First-principles data

Within r²SCAN+rVV10, C16H11N4O3Re (P-1, No. 2) is found to have an electrons per atom (filled shells, Re 5d) of 5.7, a band centre from the valence band top (filled shells, Re 5d) of -2.47 eV, an electrons per atom (filled shells, C 2p) of 2.6, a band centre from the valence band top (filled shells, C 2p) of -5.39 eV, an electrons per atom (filled shells, O 2p) of 4.5 and a band centre from the valence band top (filled shells, O 2p) of -6.02 eV.
Within r2SCAN meta-GGA, ZrPo (P63/mmc) is found to have a reflectance (450 nm) of 44 %, a reflectance (550 nm) of 52 %, a reflectance (633 nm) of 52 % and a reflectance (650 nm) of 52 %.